orthorhombic TlPbBr3 in Pnma, #62; LAK (remark: doubtful: it includes the strain energy of another functional's geometry); formation energy from the elements -1.3 eV atom⁻¹
LuAu3As2 in C2/m; optPBE-vdW (remark: doubtful: it includes the strain energy of another functional's geometry); formation energy from the elements -0.3 eV atom⁻¹
monoclinic K2CaMn2Te4 in Cm, #8; GGA-PBEsol; formation energy from the elements -0.8 eV atom⁻¹
cubic VMn3 in Pm-3m, #221; RPA@PBEsol (remark: doubtful: it includes the strain energy of another functional's geometry); formation energy from the elements 0.1 eV atom⁻¹
orthorhombic NiCuPTe2 in Cmc21, #36; MACE-MPA-0 (machine-learned potential); formation energy from the elements -0.1 eV atom⁻¹
trigonal BiGaSeO6 in P312, #149; MS2 (remark: doubtful: it includes the strain energy of another functional's geometry); formation energy from the elements -1.1 eV atom⁻¹
monoclinic Os2Al3Ga in C2, #5; TPSS; formation energy from the elements -0.5 eV atom⁻¹
CuCoBr2I2 in P1; MACE-MPA-0 (machine-learned potential); formation energy from the elements -0.4 eV atom⁻¹